DFT results

- the reaction CH3CH2C(O)CHCHCHCH* → CH3CHC(O)CHCHCHCH* + H* on Ni(111): harmonic transition-state theory on optB88-vdW//rev-vdW-DF2 (remark: the same calculation in rev-vdW-DF2 missed its lab check on barriers; close to its periodic image, so may depend on the cell's size) log10 of the reverse rate coefficient in s⁻¹ per surface site at 300 °C, for unit coverages of the reacting species 8.0
- the reaction SiBr2Cl2* → SiBr2Cl* + Cl* on Si-terminated hexagonal MoSi2(10-11): harmonic transition-state theory on RPBE//rev-vdW-DF2 (remark: the surface itself rearranges) log10 of the reverse rate coefficient in s⁻¹ per surface site at 300 °C, for unit coverages of the reacting species 2.4
- reaction Al(C2H5)2* + CuI* → Al(C2H5)2I* + Cu* on the Al-terminated θ-CuAl2(001) surface: harmonic transition-state theory on optB88-vdW//rev-vdW-DF2 (remark: the same calculation in rev-vdW-DF2 missed its lab check on barriers; the surface itself rearranges) log10 of the reverse rate coefficient in s⁻¹ per surface site at 300 °C, for unit coverages of the reacting species 5.9
- the reaction SiFI2* → SiI2* + F* on Si-terminated NbSi2(10-12): harmonic transition-state theory on optB88-vdW//rev-vdW-DF2 (remark: the same calculation in rev-vdW-DF2 missed its lab check on barriers; the surface itself rearranges) log10 of the reverse rate coefficient in s⁻¹ per surface site at 300 °C, for unit coverages of the reacting species 9.1
- dissociation of adsorbed CH3NCH into CH2NCH* and H* on Si-terminated TaSi2(10-12): harmonic transition-state theory on RPBE//rev-vdW-DF2 (remark: the surface itself rearranges) log10 of the reverse rate coefficient in s⁻¹ per surface site at 300 °C, for unit coverages of the reacting species 2.8
- BCl2* dissociation to BCl* + Cl* at the (321) surface of molybdenum: harmonic transition-state theory on RPBE//rev-vdW-DF2 (remark: no saddle, as the path falls straight to the products; a reactant or product has no intact minimum) log10 of the reverse rate coefficient in s⁻¹ per surface site at 300 °C, for unit coverages of the reacting species -5.6
- the reaction Ti(CH3)Cl2* → Ti(CH3)Cl* + Cl* on Si-terminated C54-TiSi2(111): harmonic transition-state theory on rev-vdW-DF2 (remark: this method missed its lab check on barriers) log10 of the reverse rate coefficient in s⁻¹ per surface site at 300 °C, for unit coverages of the reacting species 10.7
- AlHCl2* dissociation to AlCl2* + H* at the (111) surface of iridium: harmonic transition-state theory on r2SCAN+rVV10//rev-vdW-DF2 (remark: the same calculation in rev-vdW-DF2 missed its lab check on barriers) log10 of the reverse rate coefficient in s⁻¹ per surface site at 300 °C, for unit coverages of the reacting species 12.6, log10 of the reactive sticking coefficient at 300 °C 0.0
- reaction O2* → 2 O* on Al-terminated RuAl(100) precovered with 16.7 O per nm², A = 1.07 nm²: harmonic transition-state theory on rev-vdW-DF2 (remark: this method missed its lab check on clean surfaces' barriers; the surface itself rearranges; the layer rearranges into a lower form than its reference; the layer has a lower arrangement that the search missed; the barrier may be too high, as the path starts above the reactants' lowest state; counts from the reactant's rearranged layer; the top may be too high, as its layer is in a higher form than the reactant's; no saddle was found on the path) log10 of the reverse rate coefficient in s⁻¹ per surface site at 300 °C, for unit coverages of the reacting species -59.0
- surface reaction SiH3N(C(CH3)(NCH3))(CH3)(ads) → Me-amd(ads) + SiH3(ads) on Ru(0001), Me-amd: N,N'-dimethylacetamidinate: harmonic transition-state theory on r2SCAN+rVV10//rev-vdW-DF2 (remark: the same calculation in rev-vdW-DF2 missed its lab check on barriers; it probably has a faster way to split; only an estimate, as no saddle converged; a reactant or product has no intact minimum) log10 of the reverse rate coefficient in s⁻¹ per surface site at 300 °C, for unit coverages of the reacting species -0.9
- reaction cyclo[C(CH2CH3)(Si)CHCHCHCH]* → (EtCp)* + Si* on Ni-terminated δ-Ni2Si(100) (axes b < a < c): harmonic transition-state theory on r2SCAN+rVV10//rev-vdW-DF2 (remark: the same calculation in rev-vdW-DF2 missed its lab check on barriers; the surface itself rearranges) log10 of the reverse rate coefficient in s⁻¹ per surface site at 300 °C, for unit coverages of the reacting species 7.5
- CCCC* dissociation to 2 C2* on the Al/Co termination of CoAl(110): harmonic transition-state theory on optB88-vdW//rev-vdW-DF2 (remark: the same calculation in rev-vdW-DF2 missed its lab check on barriers; the program warned about an electronic state) log10 of the reverse rate coefficient in s⁻¹ per surface site at 300 °C, for unit coverages of the reacting species 1.9
- Si3H8* → SiH3SiH2SiH2* + H* on the Si-terminated tetragonal WSi2(112) surface: harmonic transition-state theory on RPBE//rev-vdW-DF2 log10 of the reverse rate coefficient in s⁻¹ per surface site at 300 °C, for unit coverages of the reacting species -1.3, log10 of the reactive sticking coefficient at 300 °C -10.7
- reaction Al(CH3CH(CH2)CH3)2(CH2CHCH2)* → Al(CH3CH(CH2)CH3)(CH2CHCH2)* + CH3CH(CH2)CH3* on Al/Rh-terminated RhAl(110): harmonic transition-state theory on r2SCAN+rVV10//rev-vdW-DF2 (remark: the same calculation in rev-vdW-DF2 missed its lab check on barriers; no saddle was found on the path) log10 of the reverse rate coefficient in s⁻¹ per surface site at 300 °C, for unit coverages of the reacting species 10.5, log10 of the reactive sticking coefficient at 300 °C 0.0
- the reaction H2* → 2 H* on N-terminated ε-TaN(10-11): harmonic transition-state theory on RPBE//rev-vdW-DF2 (remark: it probably has a faster way to split; no saddle, as the path falls straight to the products; a reactant or product has no intact minimum) log10 of the reverse rate coefficient in s⁻¹ per surface site at 300 °C, for unit coverages of the reacting species 3.0
- bond scission in SiCl3I* yielding SiCl3* + I* on Si-terminated HfSi(210) (axes chosen so that b < c < a): harmonic transition-state theory on RPBE//rev-vdW-DF2 (remark: the barrier may be too low, as DFT didn't follow the whole path; it probably has a faster way to split) log10 of the reverse rate coefficient in s⁻¹ per surface site at 300 °C, for unit coverages of the reacting species 2.0, log10 of the reactive sticking coefficient at 300 °C -0.1